{"formula": "C4H14F2N2O10P2U2", "sg": "P-1", "xc": "r²SCAN+rVV10", "bulk modulus B [GPa]": 24}
{"formula": "Y2Pt3GaAl4", "sg": "P-4m2", "xc": "r2SCAN", "bulk modulus B [GPa]": 125}
{"formula": "Ca4MgAl3", "sg": "Pbcm", "xc": "r2SCAN", "bulk modulus B [GPa]": 37}
{"formula": "BaSr2SnSe4", "sg": "Imma", "xc": "r²SCAN+rVV10", "bulk modulus B [GPa]": 47}
{"formula": "Zr2V4Ga3N3", "sg": "C2/c", "xc": "r2SCAN", "bulk modulus B [GPa]": 151}
{"formula": "EuNi4B", "sg": "P6/mmm", "xc": "r2SCAN", "bulk modulus B [GPa]": 151}
{"formula": "Sc4SiS3", "sg": "I4/mmm", "xc": "r2SCAN", "bulk modulus B [GPa]": 97}
{"formula": "TbMoO4Br", "sg": "P-1", "xc": "r2SCAN", "bulk modulus B [GPa]": 56}
{"formula": "Ta8Ni", "sg": "I4/mmm", "xc": "r2SCAN", "bulk modulus B [GPa]": 204}
{"formula": "VGe", "sg": "Cmcm", "xc": "r2SCAN", "bulk modulus B [GPa]": 118}
{"formula": "C20H22B2N2O14", "sg": "P-1", "xc": "r²SCAN+rVV10", "bulk modulus B [GPa]": 23}
{"formula": "Au2InAlTe4", "sg": "I-4", "xc": "r²SCAN+rVV10", "bulk modulus B [GPa]": 55}